Computed values

formula & space group & functional & remark & energy of mixing from Ge3C2 and Si3C2 in the Imm2 structure [meV/atom] \\
\hline
ordered Si2.5Ge0.5C2 & Imm2, No. 44 & MS2 & doubtful: it includes the strain energy of another functional's geometry & -53.03 \\